compound, case, theory, remark, atoms-in-molecules (AIM) charge on the Hf undergoing attack [e], Bader charge q(O) of the leaving atom [e], QTAIM charge of the molecule's Br atom [e], transferred-H Bader charge [e]
Hf2Si2O5N2 glass, "reaction Hf-O + HBr → Hf-Br + H-O of one molecule with one Hf-O bond, at one 2.24 Å bond picked for a low product, with the attacked Hf bonded to 6 O, and the leaving O to 1 Si and 2 Hf at angles of 98° and 142° to the bond, in the product", r2SCAN+rVV10, a learned potential made the glass; other bonds change too; the molecule splits at another bond first, 2.58, -1.50, -0.62, 0.65